Crystal, Space group, System, Method, Remark, Result
bare Ru(0001) surface, -, "O atom (bonded to C, and to 3 Ru of the surface) of intact adsorbed acetone, coverage 0.99 per nm²", RPBE ΔSCF on r2SCAN+rVV10 geometries, -, "core-level O 1s binding energy (from the Fermi level, calibrated to one measured line) 531.57 eV"
cuprite (dicopper oxide), -, La incorporated on the Cu sublattice, DFT-HSE06, "spin-orbit coupling matters here, and is left out; a less sure level; less sure for a partly filled d or f shell", transition level above valence band (+2/+1) 1.27 eV; transition level below conduction band (+2/+1) 0.76 eV
the reaction Al(CH3)2Cl* → Al(CH3)2* + Cl* on Al/Sc-terminated Al3Sc(111), -, -, rev-vdW-DF2, "this method missed its lab check; no saddle, as the path falls straight to the products", energy of the proposed path's top above the adsorbed reactant 0.09 eV; energy of the proposed path's top relative to the gas-phase reactant -1.34 eV
the gas-phase dissociative electron attachment e⁻ + ZnF2 → ZnF + F⁻, -, -, B2GP-PLYP-D3(BJ)//ωB97X-D3(BJ), not checked against measurements, thermochemical threshold energy at 0 K 1.73 eV
dissociation of adsorbed MoON into adsorbed MoN and O on Mo/N-terminated β-Mo2N(001), -, -, harmonic transition-state theory on r2SCAN+rVV10//rev-vdW-DF2, the same calculation in rev-vdW-DF2 missed its lab check on barriers, "log10 of the forward rate constant in s⁻¹ (200 °C) 0.2; log10 of the forward rate constant in s⁻¹ (300 °C) 2.4; log10 of the forward rate constant in s⁻¹ (400 °C) 4.0; log10 of the backward rate constant in s⁻¹ (300 °C, per site at unit coverages) 10.2"
one O atom on free-standing pristine monolayer h-BN, -, -, r2SCAN+rVV10, r2SCAN+rVV10 missed the one such barrier measured; bonds of the sheet break open; the atom probably desorbs more easily than it passes, barrier to pass through the sheet from where it lands 3.71 eV
non-crystalline In–Ga–Zn oxide with [In]:[Ga]:[Zn] = 1:3:6, -, "O atom (bonded to 4 Zn; 3.04 Å from the defect) at an O vacancy (charge 0; the missing O was bonded to 1 In, 2 Ga and 1 Zn; nearest metals Ga at 1.6 Å, Ga at 1.7 Å, Zn at 1.8 Å, In at 2.8 Å and Ga at 3.2 Å)", LAK on r2SCAN geometries, such values missed their lab check; a learned potential made the glass, quadrupole coupling C_Q of ¹⁷O -1.19 MHz
amorphous form of InGaZnO4, -, "Zn atom (bonded to 5 O; to 4 O without the defect; 3.89 Å from the defect) at an O vacancy (charge +2; the missing O was bonded to 2 Ga and 1 Zn; nearest metals Zn at 1.9 Å, Ga at 2.1 Å, Ga at 2.7 Å, In at 3.6 Å and Ga at 3.8 Å)", DFT-r2SCAN, "not checked against measurements; a learned potential made the glass; includes a lasting rearrangement of the glass; without the cell's charged background, about 0.2 eV higher per unit of positive charge; with the core hole its sign may differ", initial-state Zn 1s binding-energy shift (relative to its element's mean in the defect-free film) -0.33 eV; initial-state Zn 1s binding-energy shift (relative to the same atom without the defect) -0.48 eV
surface reaction MoF6* + H* → MoF5* + HF* on the Si-terminated Mo3Si(110) surface, -, -, optB88-vdW//rev-vdW-DF2, the same calculation in rev-vdW-DF2 missed its lab check, activation barrier from the separately adsorbed reactants 1.58 eV
bixbyite indium sesquioxide, Ia-3, "Mo incorporated on the In sublattice, on the In site with 6 O neighbours at a mean 2.19 Å, net spin 1 μB at charge +2 and 2 μB at charge +1, in a metastable form at charge +2", DD-r2SCAN, "the host also self-traps holes; from an extrapolated curve; such barriers missed their lab check, and real ones can be far lower", classical capture barrier from the configuration-coordinate curves (hole capture at charge +1) 0.62 eV
the gas-phase dissociative electron attachment e⁻ + IrH(PF3)2 → IrH(PF3)⁻ + PF3, -, -, r2SCAN-D4//ωB97X-D3(BJ), "not checked against measurements; includes a large, rough spin-orbit shift", thermochemical threshold energy at 0 K -0.04 eV
iridium, Fm-3m, "freestanding 0.67 nm thick membrane with (111) surface orientation, made, 3 atomic layers, with 7.8 Cl atoms/nm² adsorbed in an ordered layer on the top face", DFT-r2SCAN, this method missed its lab check on elements' work functions, work function (mean of the top and bottom faces) 5.55 eV